DFT results

| Formula | Symmetry | Case | Theory | Calculated band gap Eg [eV] |
|---|---|---|---|---|
| V₆TeSe | P3̄ | - | MS0 | 0.00 |
| RhPbRbF₆ | F4̄3m | pressure: 4 GPa | HSEsol | 4.13 |
| Ag2AlGaSe4 | I-4 | -0.8% biaxial strain in the (001) plane | HSE06@PBE | 1.79 |
| C₅FeSe₅ | C2/c | - | TPSSh | 2.18 |